Calculated properties

Q: What does r2SCAN+rVV10 give for HCOOH on Si(100)-(2×1) with each dimer atom capped by a single Cl (coverage 0.85 per nm², reacted: 1 of its O on 1 Si, its C on 1 Si, inserted into a surface bond, and in the surface 1 Si-Si bond opened) (remark: not checked against measurements; other products may be lower)?
A: The reactive adsorption energy relative to the gas-phase molecule (negative = exothermic) is -0.33 eV.

Q: What does r2SCAN+rVV10 give for ZnEt2 adsorbed on hydroxylated wurtzite ZnO(0001), with 5.6 bridging OH per nm² (coverage 0.92 per nm², reacted: split into ZnC2H5 (on O) and C2H5 (on Zn), 1 Zn-C bond opened) (remark: not checked against measurements; the slab has an unscreened polarization field; other products may be lower)?
A: The reactive adsorption energy relative to the gas-phase molecule (negative = exothermic) is -1.90 eV.

Task: estimate the r2SCAN+rVV10 result for CF2 adsorbed on hydroxylated monoclinic HfO2(-111), with 2.3 terminal OH and 2.3 bridging OH per nm² (coverage 0.76 per nm², reacted: split into CHF (with H from the surface, on O) and F (on Hf), 1 C-F bond opened) (remark: not checked against measurements; other products may be lower).
Answer: reactive adsorption energy relative to the gas-phase molecule (negative = exothermic) -2.97 eV

Q: What does HSE06-D3//r2SCAN+rVV10 give for 2,2,6,6-tetramethyl-3,5-heptanedione (enol) adsorbed on Si0.5Ge0.5(100)-(2×1), with one H on each dimer atom (coverage 0.41 per nm², reacted: C11H21O2 (with H from the surface, on Si)) (remark: not checked against measurements; one random arrangement of the alloy; other products may be lower)?
A: The reactive adsorption energy relative to the gas-phase molecule (negative = exothermic) is -1.52 eV.

Task: estimate the r2SCAN+rVV10 result for CoCp(CO)2 adsorbed on dried amorphous SiO2, with strained, exposed Si and 1.4 free OH per nm² (coverage 0.69 per nm², reacted: its Co on 1 Si, 1 of its C on 1 O, inserted into a surface bond, and in the surface 1 Si-O bond opened) (remark: this method missed its lab check; one small patch, and a learned potential made the glass; the surface is metastable, as it has a lower form; other products may be lower).
Answer: reactive adsorption energy relative to the gas-phase molecule (negative = exothermic) -1.30 eV

Q: What does RPBE give for BH3 adsorbed on Ir(111), with a quarter layer of O in fcc hollows (2×2) (coverage 0.98 per nm², reacted: split into B (on Ir and O), 2 × H (on Ir) and OH (with O from the surface, unbound), 3 B-H bonds opened) (remark: not checked against measurements; counts from the monomer, though the vapour can be largely dimers; other products may be lower)?
A: The reactive adsorption energy relative to the gas-phase molecule (negative = exothermic) is -4.05 eV.

Task: estimate the rev-vdW-DF2 result for SiH2(NHtBu)2 adsorbed on TiN(111), with a full layer of O in the places of the next N (coverage 0.68 per nm², reacted: its Si on 1 O, rearranged, and in the adsorbate 1 Si-H bond opened and 1 N-H bond formed) (remark: not checked against measurements; an idealized termination; other products may be lower).
Answer: reactive adsorption energy relative to the gas-phase molecule (negative = exothermic) -2.51 eV

Q: What does ωB97M-V//r2SCAN+rVV10 give for SiH4 adsorbate on a bare diamond(100) slab, symmetric (2×1) dimer reconstruction (coverage 0.99 per nm², reacted: split into SiH3 (on C) and H (on C), 1 Si-H bond opened) (remark: the same calculation in r2SCAN+rVV10 missed its lab check; other products may be lower)?
A: The reactive adsorption energy relative to the gas-phase molecule (negative = exothermic) is -4.10 eV.

Q: What does r2SCAN+rVV10 give for H2S on clean IrO2(110) (coverage 0.83 per nm², reacted: split into SH (on Ir) and H (on O), 1 S-H bond opened) (remark: this method missed its lab check; the thin slab distorts; other products may be lower)?
A: The reactive adsorption energy relative to the gas-phase molecule (negative = exothermic) is -2.99 eV.

Task: estimate the HSE06-D3//r2SCAN+rVV10 result for AlHMe2 adsorbed on bare Ge(100), with buckled dimers (p(2×2)) (coverage 0.78 per nm², reacted: split into AlC2H6 (on Ge) and H (on Ge), 1 Al-H bond opened) (remark: the same calculation in r2SCAN+rVV10 missed its lab check; counts from the monomer, though the vapour can be largely dimers; other products may be lower).
Answer: reactive adsorption energy relative to the gas-phase molecule (negative = exothermic) -2.08 eV

Q: What does ωB97M-V//r2SCAN+rVV10 give for SiH(NMe2)3 adsorbed on bare β-Ga2O3(010) (coverage 0.73 per nm², reacted: split into SiC4H12N2 (on Ga and O), H (on Ga) and C2H6N (on Ga), 1 Si-H and 1 Si-N bonds opened) (remark: not checked against measurements; the surface is metastable, as it has a lower form; other products may be lower)?
A: The reactive adsorption energy relative to the gas-phase molecule (negative = exothermic) is -3.90 eV.

Task: estimate the r2SCAN+rVV10 result for atomic N adsorbed on hydroxylated α-Al2O3(0001), with 15.3 bridging OH per nm² (coverage 0.73 per nm², reacted: NH (with H from the surface, on O)) (remark: not checked against measurements; other products may be lower).
Answer: reactive adsorption energy relative to the gas-phase molecule (negative = exothermic) -1.92 eV